Simulation summary

r2SCAN meta-GGA predicts that LaInF6 (space group #225) has a mean electronic dielectric constant ε∞ of 1.959, a long-wavelength refractive index n∞ averaged over polarisation directions of 1.400 and a refractive index difference ne − no of 0.000.
HSE06 hybrid DFT predicts that Rb2NaInF6 (space group #87) (+2.4% biaxial strain in the (110) plane) has a calculated band-gap energy of 7.6 eV.
r2SCAN meta-GGA gives GaB2As3 (space group #156) (on the lattice of GaB2P3) a mean NN distance of 2.040 Å and an average distance from the As site to the atoms in its nearest-neighbour shell of 2.043 Å.
r2SCAN meta-GGA gives MnGaP2O8 (space group #5) (remark: without LO-TO splitting) an ω_max(Γ) of 1164 cm-1.
SCAN predicts that TaNb2N3 (space group #186) has a N(E) within ~0.4 eV of EF of 0.288 states/eV per atom.
DFT (PBEsol) gives Pb2SbBr (space group #166) a Voigt–Reuss–Hill shear modulus of 18.79 GPa, an aggregate Young's modulus Y (VRH) of 48.29 GPa, a single-crystal elastic constant C11 of 67.17 GPa, a single-crystal elastic constant C12 of 24.05 GPa, a single-crystal elastic constant C13 of 28.48 GPa and a single-crystal elastic constant C33 of 45.06 GPa.
DFT (PBEsol) predicts that NaSrZnBi (space group #216) has a volume of 29 Å3/atom.
When unstrained SrSe (NaCl type, Fm-3m) is measured, the band gap is 3.81 eV (single crystal, 2 K, indirect, X conduction band to Γ valence band). HSE06 hybrid DFT gives NaCl-type SrSe (-3.6% biaxial strain in the (001) plane) a calculated band-gap energy of 2.9 eV.
PET-OMAD-S (machine-learned potential) predicts that ScAlN2 (space group #164) has an E_form of -1.7 eV atom⁻¹.
HISS gives NbHf3C4 (space group #47) a N(E) within ~0.2 eV of EF of 0.155 states/eV per atom.
DFT (PBEsol) gives CaIn2SiGe (space group #12) a bulk modulus B0 of 52 GPa.
Experiment gives ZnSe (F-43m) a = 5.66 Å (cF8) and a density of 5.266 g/cm³ (cubic, 300 K). r2SCAN meta-GGA predicts that zinc-blende ZnSe (space group #216) has a cell parameter a of 5.665 Å, a ρ_calc of 5.273 g/cc, a mean NN distance of 2.453 Å and an average bond length from Zn to its 4 closest atoms of 2.453 Å.